Simulation summary

Within GGA-PBEsol, randomly placed interstitial O atoms in Mo [Im-3m] (6.0 per 100 lattice sites) (remark: not fully relaxed) is found to have a density of states at the Fermi level of 0.65 states/(eV atom).

Within optB88-vdW//rev-vdW-DF2, the dissociation of adsorbed HN(CH3)2 into adsorbed N(CH3)2 and H on Mo/N-terminated β-Mo2N(001) (remark: the same calculation in rev-vdW-DF2 missed its lab check) is found to have a transition-state energy relative to the adsorbed reactant of 1.08 eV and an apparent activation barrier, referenced to the gas-phase reactant of -0.49 eV.

The reaction O-Hf(NEt2)3* + H2S → O-Hf(NEt2)2(SH)* + HNEt2 (co-reactant's ligand exchange; following O-H* + Hf(NEt2)4 → O-Hf(NEt2)3* + HNEt2; the grafted Hf is bonded to one O and one OH of the surface) on hydroxylated α-cristobalite SiO2(101) with 4.9 single silanols per nm² (1.63 nm² surface cell) was studied in RPBE//r2SCAN+rVV10 (remark: r2SCAN+rVV10 missed its lab check on barriers; a higher saddle may lie on the way; a lower path may exist), where its activation energy from the adsorbed state equals 0.84 eV, its transition-state energy relative to the separated reactants equals 0.82 eV and its backward barrier from the adsorbed products equals 0.80 eV.

Zr_i in diamond cubic silicon (q = +1, S = 3/2, approximately Td symmetry) was studied in HSE06, where its total silicon spin population equals 2.08 electrons and its total zirconium spin population equals 0.93 electrons.

Within r2SCAN with semicore states, an O atom (bonded to 1 In, 2 Ga and 1 Zn at 1.91 to 2.23 Å) in a-InGaZnO4 (cooling rate 270 K/ps) (non-defective cell, melt-quench realization 7) (remark: such values missed their lab check; a learned potential made the glass) is found to have a ¹⁷O NMR quadrupolar coupling parameter C_Q of -2.04 MHz.

a substitutional nitrogen impurity (N_O) in amorphous In-Ga-Zn-O of composition In:Ga:Zn = 1:1:2 (O site, original bond lengths Ga–O 1.90 Å, Zn–O 2.08 and 2.25 Å, In–O 2.09 Å, EF at the CBM, referenced to ½N2 and ½O2) was studied in r²SCAN (remark: a learned potential made the glass; not checked against measurements, and a related check on crystals missed; a single hole may be bound too weakly; one site in one model), where its formation energy in charge state 0 equals 4.42 eV.

The reaction MoOF4 → MoOF3* + F* at a full inhibitor layer of acetic acid (bound by AcOH + NH2* → C2H3O2* + NH3; 4.3 per nm²), less one molecule per cell, on a-Si3N4 slab terminated by NH2 (4.3 nm⁻²) and NH (4.3 nm⁻²) (1.16 nm² supercell) was studied in rev-vdW-DF2//r2SCAN+rVV10 (remark: not checked against measurements; from a constrained structure, not a true saddle; its edge-sharing tetrahedra may be unusually reactive; one patch of a glass that a learned potential made; the slab has a lower form; the true top may be higher), where its transition-state energy relative to the separated reactants equals -0.06 eV, its activation barrier from the adsorbed state equals 0.99 eV and its ETS(inhibited) − ETS(uninhibited), each at its best site equals 0.21 eV.

Within DD-RSH-CAM, Ta_Y in YAG garnet (remark: spin-orbit coupling matters here, and is left out; less sure for a partly filled d or f shell; the host's gap may be too wide) is found to have a transition level ε(+/2+) measured from the VBM of 4.51 eV, a transition level ε(+/2+) measured down from the CBM of 3.58 eV, a transition level ε(0/+) measured from the VBM of 6.06 eV and a donor ionization energy (0/+) of 2.03 eV.

Within scalar-relativistic CCSD(T), an isolated pair of neutral P and Sc atoms (lowest electronic state found, head-on collision, by centre-of-mass energy) (remark: not checked against measurements; less sure, as one determinant describes the pair poorly) is found to have an internuclear separation at closest approach for E = 30 eV of 1.204 Å and an internuclear separation at closest approach for E = 3000 eV of 0.288 Å.

Within r²SCAN, interstitial C at the metastable form of the coincidence interface of IrAl(110) with O-terminated α-quartz SiO2(0001) (one solute atom per 1.27 nm², matched at 10:6 surface cells, rotated by 0°, SiO2 strained by 1.4% and -0.6%) (remark: this method missed its lab check; an idealized interface, with no sites tried inside the SiO2; the partner has distorted; the clean interface may be only metastable; the host has moments that may be an artifact; the conductor would break within itself first; the fracture surfaces are metastable; the bare oxygen-rich face may have a lower form) is found to have a Rice-Wang ΔW_sep per solute, solute retained on the cleaved IrAl surface (< 0 embrittling) of 0.05 eV and a change in work of separation per unit area, solute on the IrAl fracture surface of 0.01 J m-2.

the aqueous cleavage of the Si-N bond of Si(NH2)2F-NHSiH3 (a cluster model of silicon nitride) by H2O2 (keeping its O-O bond) (1 M etchant, 3 more waters treated explicitly, associative channel) was studied in ωB97M-V/C-PCM//B3LYP-D4 (remark: this method missed its lab check), where its ΔG(separated reactants → reactant complex) at 25 °C equals 22.6 kJ/mol, its G_rel of the 1st TS (forming Si–O bond, 25 °C, zero at separated reactants) equals 49.6 kJ/mol, its Gibbs free energy at 25 °C of adduct intermediate Int1 referenced to the infinitely separated reactants equals 35.6 kJ/mol, its Gibbs energy ΔG of the 2nd intermediate (addition complex) relative to the infinitely separated reactants at 25 °C equals 64.3 kJ/mol, its Gibbs free energy change for forming the third intermediate (adduct) from the isolated reactants at 25 °C equals -14.0 kJ/mol and its Gibbs free energy of the fourth intermediate (adduct) relative to the separated reactants at 25 °C equals 11.5 kJ/mol.

An O atom (bonded to 3 In and 1 Ga at 1.87 to 2.40 Å) in In-Ga-Zn oxide (amorphous, 3:2:1 metal atomic ratio) (non-defective cell, melt-quench realization 1) was studied in LAK on r2SCAN geometries (remark: such values missed their lab check; a learned potential made the glass), where its ¹⁷O NMR quadrupolar coupling parameter C_Q equals -2.31 MHz.

Within r2SCAN+rVV10//rev-vdW-DF2, the reaction Ru(PhEt)(chd)(g) + 16 N2O(g) → Ru(s) + C6H6(g) + 8 CO2(g) + 6 H2(g) + 16 N2(g) (PhEt: ethylbenzene, chd: 1,3-cyclohexadiene) (remark: this method missed its lab check, putting depositions too far uphill) is found to have a ΔE_rxn (electronic) of -37.16 eV, a ΔG_rxn (200 °C, each gas at 1 bar) of -48.36 eV, a ΔG_rxn (300 °C, each gas at 1 bar) of -50.31 eV and a ΔG_rxn (400 °C, each gas at 1 bar) of -52.31 eV.

Within ωB97M-V/SMD//B3LYP-D4, the aqueous cleavage of the Ge-Ge bond of Ge(GeH3)(SiH3)(OH)-GeH3 (a cluster model of SiGe) by HF (3 further explicit waters, etchant at 1 mol/L, direct path with no adduct) (remark: this method missed its lab check) is found to have an electronic energy of the entrance-channel complex relative to the separated-reactant asymptote of -37.9 kJ/mol, an electronic energy of the transition state relative to the separated reactants (Ge-F forms, Ge-Ge breaks and 2 H transfers) of 89.7 kJ/mol and an electronic energy of the product complex relative to the isolated reactants of -42.7 kJ/mol.

Within CCSD(T)//ωB97X-D3(BJ), the ionizing collision of an electron with a free SiBrI2 molecule producing SiBrI + I⁺ + 2e (remark: not checked against measurements) is found to have a thermochemical reaction threshold ΔE(0 K) of 11.67 eV.

Within ωB97M-V//ωB97X-D3(BJ), the gas-phase dissociation SbF2⁺ → SbF⁺ + F (remark: not checked against measurements) is found to have a dissociation energy D_0 of 4.42 eV.

the unimolecular decomposition of HfOBr2(g) to HfBr2(g) and O(g) was studied in ωB97M-V//ωB97X-D3(BJ) (remark: not checked against measurements; spin-contaminated), where its bond dissociation energy at 0 K equals 7.16 eV.

Within PW6B95-D3(BJ)//ωB97X-D3(BJ), the gas-phase metathesis TiCl4 + Al(N(CH3)2)3 → Ti(N(CH3)2)Cl3 + Al(N(CH3)2)2Cl (remark: not checked against measurements) is found to have a ΔH of reaction at 298 K of -53.4 kJ/mol.

Within r2SCAN on HSE06 geometries, Al_Zr in ordered Hf0.5Zr0.5O2 [Pc, monoclinic] (polar orthorhombic phase, Hf and Zr in alternate (001) planes, charge 0, spin 1/2, about C1 symmetry, nucleus: Zr with 7 O at 2.03 to 2.31 Å, 4.79 Å from the atom with the most spin) (remark: a lower, rearranged state exists; the isotropic part is numerically unsure by about 3 MHz; the isotropic part lacks core polarization; in a test radical the isotropic part was over 25% off the all-electron value) is found to have an isotropic hyperfine parameter a for zirconium-91 of -2.55 MHz.

Within RPBE//r2SCAN+rVV10, the etch step (*Ge)(*GeH)(*Si)Si(OH) + HF(g) + HF(g) → (*GeH)(*Si)SiF(OH) + *GeH + HF(g) (HF breaking the Si-Ge back bond, with a second HF as the proton's relay) on Si0.5Ge0.5(100), with OH on each dimer's Si and H on its Ge, on alternate sides of the row (at the Si that starts bonded to O at 1.66, Si at 2.36, Ge at 2.39 and Ge at 2.47 Å, whose 2.39 Å bond breaks, 1.22 nm² cell) (remark: not checked against measurements; one random arrangement of the alloy) is found to have a pre-reaction coadsorption energy of the two molecules (negative values indicate binding) of -0.69 eV, an E_rxn (non-interacting products minus non-interacting reactants) of -0.08 eV, a net energy change from separated reactants to separated products at the best site located of -0.19 eV, a ΔE_rxn from isolated reactants to adsorbed products (before desorption) of -0.27 eV and a desorption energy E_des of the volatile product of 0.19 eV.

Within r2SCAN+rVV10, an unsupported 3-cation-layer slab model of the rutile (P42/mnm) GeO2 (110) surface (clean surface) (remark: not checked against measurements) is found to have an average bond length in cation layer 1 from the surface (averaged over both surfaces) of 1.871 Å and an average bond length in cation layer 2 from the surface (averaged over both surfaces) of 1.887 Å.

Within optB88-vdW//rev-vdW-DF2, CH3CH(CH3)O adlayer on the N/Ti-terminated TiN(100) surface (surface cell area 1.07 nm²) (remark: not checked against measurements; the surface itself rearranges; at best metastable in rev-vdW-DF2; a forced packing, past saturation) is found to have an adlayer energy of formation normalized per adsorbate, 8.4 adsorbates per nm², reference gases CH4, H2O and H2 of 3.39 eV.

wurtzite ZnO with Mg on 50% of the cation sites ((0001) film at +3% biaxial strain, one quasi-random Zn24Mg24O48 cell, lowest unconstrained path found for polarization reversal in 48 formula units) was studied in r2SCAN+rVV10 (remark: not checked against measurements; its saddle is one of uniform reversal), where its polarisation switching barrier equals 23.5 meV per formula unit.

the reaction WOCl2* → WCl2* + O* on Si-terminated tetragonal WSi2(112) was studied in optB88-vdW//rev-vdW-DF2 (remark: the same calculation in rev-vdW-DF2 missed its lab check), where its transition-state energy relative to the adsorbed reactant equals 0.60 eV.

CH2CHCHCCHCH adsorbed on Cu(111) was studied in rev-vdW-DF2, where its net Bader charge of the adsorbate equals -0.88 e, its adsorbate-induced work function change, one adsorbate per 0.9 nm² equals -0.79 eV and its largest harmonic frequency of the adsorbed species equals 3109 cm⁻¹.

Within transition-state theory on r2SCAN+rVV10, the reaction MoO2Cl2 → MoO2Cl* + Cl* at a full inhibitor layer of butanethiol (bound by BuSH → C4H9S* + H*; 0.8 per nm²) on bare amorphous HfO2 surface (supercell area 1.19 nm², p_gas = 10 Pa) (remark: not checked against measurements; an unconfirmed saddle; one patch of a glass that a learned potential made; with estimated vibrations) is found to have an Arrhenius activation energy Ea with the adsorbed state as initial state, T = 400 °C of 1.15 eV, a log10 of the prefactor of the reaction from the adsorbed state in s⁻¹ at 400 °C of 13.2, a log10(k/s⁻¹) from the adsorbed state at 400 °C of 4.6, a log10 of the backward rate constant (s⁻¹) at 400 °C of 4.4 and a log10(forward TOF / s⁻¹) at 400 °C, without the back reaction of 4.0.

Within harmonic transition-state theory on RPBE//rev-vdW-DF2, the reaction CH2CHCCH* → CH2CHCC* + H* on Al/Ir-terminated IrAl(110) is found to have a base-10 logarithm of the forward reaction rate constant in s⁻¹ at 200 °C of 1.1, a base-10 logarithm of the forward reaction rate constant in s⁻¹ at 300 °C of 3.5, a base-10 logarithm of the forward reaction rate constant in s⁻¹ at 400 °C of 5.2, a log10(k_rev/s⁻¹) at 300 °C, per site at unit coverages of 7.0 and a log10 of the reactive sticking coefficient at 300 °C of -0.8.

Within r2SCAN-D4//ωB97X-D3(BJ), the gas-phase reaction CH3CH2SH + Si(NH2)4 → NH3 + Si(NH2)3(SCH2CH3) (second reactant: a molecular model of an amino group; surface modeled: silicon nitride) (remark: not checked against measurements; part of the path wasn't followed, so the barrier may be higher) is found to have an activation enthalpy ΔH‡ at 298 K for the singlet pathway from isolated reactants of 70.7 kJ/mol.

Within HSE06, V_O + N near the interface of a-Al2O3 on a-In3GaZn2O8 (distance from interface 1 into the amorphous In3GaZn2O8: 0.4 Å) (remark: one site in one model) is found to have a M_tot (spin) for charge state 0 of 1 μ_B, a nearest-neighbor distance of the N atom, to Ga, charge state 0 of 1.911 Å, a q_IAO(N), charge state 0 of -0.87 e and a largest atomic Hirshfeld spin population, on N, charge state 0 of 0.79 μ_B.

Within HSE06, Sn monovacancy in a freestanding 1T-phase SnS2 monolayer (remark: the same atoms are lower as another defect; depends on the cell's size; not checked against measurements) is found to have a neutral formation energy referenced to α-Sn of 4.18 eV, an E_f (q = 0, Sn-rich) of 4.18 eV and an E_f (q = 0, S-rich) of 2.82 eV.

Within a mean-field microkinetic model on r2SCAN+rVV10//rev-vdW-DF2 (worse than guessing on published processes), RuF5/AlCl3/H2 thermal ALD of RuAl (dosed in that order) on Al-terminated RuAl(100) (doses: 10 Pa for 2 s then 100 Pa for 10 s then 100 Pa for 10 s, with 5 s purges) (remark: this model missed its lab check; saturation is unsure, as dense layers rebuild the surface; no growth of RuAl, with solid AlF3 favoured; that may be false, as this functional puts deposition too far uphill) is found to have a net per-cycle Al growth at 100 °C of 0.00 atoms/nm², a net per-cycle Ru growth at 100 °C of 0.00 atoms/nm², a net per-cycle Al growth at 200 °C of 0.00 atoms/nm², a net per-cycle Ru growth at 200 °C of 0.00 atoms/nm², a net per-cycle Al growth at 300 °C of 0.00 atoms/nm² and a net per-cycle Ru growth at 300 °C of 0.00 atoms/nm².

Within PBE0-D3(BJ)/SMD//B3LYP-D4, Si–N bond cleavage in Si(NH2)3-N(CH3)SiH3 (a cluster model of SiCN) by F⁻ in aqueous solution (1 M etchant, 3 more waters treated explicitly, associative channel) (remark: this method missed its lab check) is found to have a free energy of the product complex with respect to the isolated reactants at 25 °C of 9.9 kJ/mol.